DFT results

* O-vacancy defect near the interface of an amorphous Al$_2$O$_3$ film on amorphous In$_3$GaZn$_2$O$_8$, 0.1 Å from interface 1 in a-In$_3$GaZn$_2$O$_8$, coordinated by 1 Al, 1 Ga and 1 In: HSE06 (remark: one site in one model; one charge is only metastable; the glass itself may hold the carrier; a lower structure may be missing; this method missed its lab check) trap energy E$_T$ − E$_V$ for the +2/0 transition, with respect to the a-In$_3$GaZn$_2$O$_8$ valence band 3.05 eV, E$_{CBM}$(a-In$_3$GaZn$_2$O$_8$) − ε(+2/0) -0.79 eV, trap energy E$_T$ − E$_V$ for the +2/0 transition, with respect to the a-Al$_2$O$_3$ valence band 2.87 eV, E$_{CBM}$(a-Al$_2$O$_3$) − ε(+2/0) 2.56 eV
* interstitial-type H defect near the boundary of non-crystalline HfO$_2$ on non-crystalline In$_3$GaZn$_2$O$_8$, 3.0 Å inside a-In$_3$GaZn$_2$O$_8$ from interface 1, coordinated by 1 O (q = +1) or by 1 Ga and 1 In (q = -1): r2SCAN (remark: one site in one model; a metastable level in HSE06; the glass itself may hold the carrier; the same calculation in HSE06 missed its lab check) trap energy E$_T$ − E$_V$ for the 0/-1 transition, with respect to the a-In$_3$GaZn$_2$O$_8$ valence band 0.58 eV